The fluorine-vacancy pair (F$_{\mathrm{O}}$–V$_{\mathrm{O}}$) in alpha-aluminum(III) oxide (R-3c) (charge 0, spin 1/2, about C1 symmetry, nucleus: Al with 5 O at 1.88 to 2.01 Å, 2.71 Å from the atom with the most spin) was studied in DFT-HSE06 (remark: the isotropic part lacks core polarization), where its aluminum-27 A-tensor principal value closest to zero equals 458 MHz, its aluminum-27 A-tensor principal value ranked second by magnitude equals 458 MHz and its largest-magnitude principal value of the ²⁷Al hyperfine tensor equals 512 MHz.
Within DFT-HSE06, the oxygen-vacancy pair (O$_{\mathrm{N}}$–V$_{\mathrm{Al}}$) in aluminium nitride (charge +1, spin 3/2, about Cs symmetry, nucleus: Al with 4 N at 1.87 to 1.88 Å, 1.88 Å from the atom with the most spin, mean of 2 alike, the higher in isotropic coupling's size of 2 such) (remark: a state with opposed spins is lower; the ground state is unsure; the isotropic part lacks core polarization) is found to have an aluminum-27 A-tensor principal value closest to zero of -8.84 MHz, an aluminum-27 A-tensor principal value ranked second by magnitude of -9.93 MHz and a largest-magnitude principal value of the ²⁷Al hyperfine tensor of -10.2 MHz.